Computed values

rhombohedral Be3CdS2Se2 (R3m), same cell size and shape as Be3ZnS2Se2 | r²SCAN | mean distance to the nearest neighbour 2.141 Å | mean distance from the Cd site to its 4 nearest neighbours 2.511 Å
rhombohedral Ba3Cd3SbAs2H3 (R3), same cell size and shape as Ba3Mg3SbAs2H3 | r²SCAN | mean distance to the nearest neighbour 2.310 Å | mean distance from the Cd site to its first shell of neighbours 1.928 Å
cubic Cs2AgRhCl6 (Fm-3m), same cell size and shape as Cs2KRhCl6 | r²SCAN | mean distance to the nearest neighbour 2.736 Å | mean distance from the Ag site to its 6 nearest neighbours 2.909 Å
cubic Lu3Al (Pm-3m), same cell size and shape as La3Al | GGA-PBEsol | mean distance to the nearest neighbour 3.455 Å | mean distance from the Lu site to its 12 nearest neighbours 3.455 Å
tetragonal Ga3P2Sb (P-4m2), same cell size and shape as Al3P2Sb | HSE | mean distance to the nearest neighbour 2.455 Å | mean distance from the Ga site to its 4 nearest neighbours 2.472 Å
tetragonal YMoPb (P4/nmm), same cell size and shape as YMoGe | r²SCAN | mean distance to the nearest neighbour 2.816 Å | mean distance from the Pb site to its 9 nearest neighbours 2.855 Å
AlB2-type ScB2, (0001)-plane biaxial strain: +1.6%, cell clamped out of plane | GGA-PBEsol | mean distance to the nearest neighbour 2.067 Å | shortest distance from Sc to its first shell of neighbours 2.532 Å | longest distance from Sc to its first shell of neighbours 2.532 Å
tetragonal ordered Ta1.5Nb0.5Cr (P4/mmm), same cell size and shape as Ta3NbMo2 | r²SCAN | mean distance to the nearest neighbour 2.766 Å | mean distance from the Cr site to its 8 nearest neighbours 2.749 Å
trigonal ordered SbSeBr0.25Cl0.75 (P3m1), -3.6% uniaxial deformation along [1-100] | r2SCAN+D3(BJ) (remark: doubtful) | mean distance to the nearest neighbour 2.731 Å | shortest distance from Sb to its first shell of neighbours 2.671 Å | longest distance from Sb to its first shell of neighbours 3.055 Å | mean transverse strain 1.616 %
GaSb2BAs4 (P3m1), on the lattice of GaAl2BAs4 | r²SCAN | mean distance to the nearest neighbour 2.320 Å | mean distance from the Sb site to its 4 nearest neighbours 2.585 Å
orthorhombic Sc4Sb3S (Cmmm), same cell size and shape as Sc4As3S | r²SCAN | mean distance to the nearest neighbour 2.654 Å | mean distance from the Sb site to its 6 nearest neighbours 2.743 Å
In2Al2PAs3 (R3m), on the lattice of In2Al2PSb3 | r²SCAN | mean distance to the nearest neighbour 2.624 Å | mean distance from the As site to its 4 nearest neighbours 2.714 Å
Ta2RhNiCu2Al2 (P-4m2), on the lattice of Hf2RhNiCu2Al2 | r²SCAN | mean distance to the nearest neighbour 2.659 Å | mean distance from the Ta site to its 14 nearest neighbours 2.848 Å
orthorhombic RbAu2PS4 (I222), same cell size and shape as RbAu2PSe4 | HSE | mean distance to the nearest neighbour 2.352 Å | mean distance from the S site to its 2 nearest neighbours 2.221 Å
GaAl3Sb3As (Pmm2), +1.5% biaxial strain in the (100) plane, other dimensions held | HSE | mean distance to the nearest neighbour 2.597 Å | shortest distance from As to its first shell of neighbours 2.512 Å | longest distance from As to its first shell of neighbours 2.560 Å
tetragonal RbCdP (P4/nmm), same cell size and shape as KCdP | r²SCAN | mean distance to the nearest neighbour 2.939 Å | mean distance from the Rb site to its 13 nearest neighbours 3.592 Å